| Formula | Space group | System | Functional | Remark | Result |
|---|---|---|---|---|---|
| monoclinic HfO₂ | P2₁/c, monoclinic | La–vacancy defect pair (La_Hf–Va_O), on the O site with 3 Hf neighbours at a mean 2.08 Å, net spin 0 μB at charge +1 and 1 μB at charge 0 | r2SCAN meta-GGA | - | ΔQ in the one-dimensional configuration coordinate diagram (+1/0) 3.35 amu^½ Å; maximum atomic displacement between charge states +1 and 0 0.32 Å |
| indium gallium zinc oxide InGaZnO₄ | P2/m, monoclinic | native Ga interstitial, with its cations ordered, net spin 0 μB at charge +3 and 1 μB at charge +2, in a metastable form at charge +3 | HISS | the same atoms are lower as another defect; one charge is never the lowest (negative U) | ΔQ in the one-dimensional configuration coordinate diagram (+3/+2) 2.66 amu^½ Å; maximum atomic displacement between charge states +3 and +2 0.21 Å |
| Ge-I | - | substitutional Cu impurity, net spin 2 μB at charge -1 and 1 μB at charge -2 | r2SCAN meta-GGA | the spin is unsure; depends on the cell's size | ΔQ in the one-dimensional configuration coordinate diagram (-1/-2) 1.48 amu^½ Å; maximum atomic displacement between charge states -1 and -2 0.05 Å |
| 4H-SiC | - | Ni-on-Si substitution, on the hexagonal site of Si, net spin 2 μB at charge 0 and 3 μB at charge -1 | HSE06 hybrid DFT | - | ΔQ in the one-dimensional configuration coordinate diagram (0/-1) 0.67 amu^½ Å; maximum atomic displacement between charge states 0 and -1 0.05 Å |
| zinc-blende Si₀.₅Ge₀.₅ | - | vacancy–F defect pair (Va_Si–Fᵢ), an ordered alloy, net spin 2 μB at charge -1 and 1 μB at charge -2 | DD-r2SCAN | the same atoms are lower as another defect; the spin is unsure | ΔQ in the one-dimensional configuration coordinate diagram (-1/-2) 2.55 amu^½ Å; maximum atomic displacement between charge states -1 and -2 0.26 Å |
| β-Si₃N₄ | P6₃/m, hexagonal | C interstitial defect, net spin 1 μB at charge +3 and 0 μB at charge +2, in a metastable form at charge +2 | HISS | - | ΔQ in the one-dimensional configuration coordinate diagram (+3/+2) 1.55 amu^½ Å; maximum atomic displacement between charge states +3 and +2 0.22 Å |
| interstitial O near the interface of HfO2/SiO2 on Si(001) | - | 1.1 Å into the amorphous SiO2 from interface 1, the upper (001) face of Si against SiO2, bonded to 2 Si at charge 0, bonded to 2 Si at charge -2 | HSE06 hybrid DFT | one site in one model; the defect moves or rebonds away from this site; not converged with the cell's size; its depth differs with its charge; this method missed its lab check; includes rebonding | ΔQ = (Σ m_i ΔR_i²)^½ between charge states 0 and -2 22.8 amu^½ Å |
| diamond cubic Si | Fd-3m | vacancy of Si, net spin 1 μB at charge -1 and 0 μB at charge -2 | HISS | the spin is unsure | ΔQ in the one-dimensional configuration coordinate diagram (-1/-2) 6.48 amu^½ Å; maximum atomic displacement between charge states -1 and -2 0.85 Å |
| wurtzite GaN | P63mc | Mn on Ga's site, net spin 4 μB at charge 0 and 5 μB at charge -1 | r2SCAN meta-GGA | - | ΔQ in the one-dimensional configuration coordinate diagram (0/-1) 1.16 amu^½ Å; maximum atomic displacement between charge states 0 and -1 0.15 Å |
| α-quartz SiO₂ | - | Zn-on-Si substitution, net spin 1 μB at charge +1 and 0 μB at charge 0, in a metastable form at charge +1 | DD-r2SCAN | it has rearranged away from the named sites; the same atoms are lower as another defect | ΔQ in the one-dimensional configuration coordinate diagram (+1/0) 9.72 amu^½ Å; maximum atomic displacement between charge states +1 and 0 1.05 Å |
| near-interface O vacancy in GeO₂/Ge(001) | - | 3.5 Å into the amorphous GeO2 from interface 2, at a site bonded to 2 Ge | HSE06 hybrid DFT | one site in one model; one charge is only metastable; this method missed its lab check; includes rebonding | ΔQ = (Σ m_i ΔR_i²)^½ between charge states +2 and 0 30.6 amu^½ Å |
| Si2N2O | Cmc21 | vacancy of N, net spin 0 μB at charge -1 and 1 μB at charge -2 | HISS | - | ΔQ in the one-dimensional configuration coordinate diagram (-1/-2) 1.47 amu^½ Å; maximum atomic displacement between charge states -1 and -2 0.11 Å |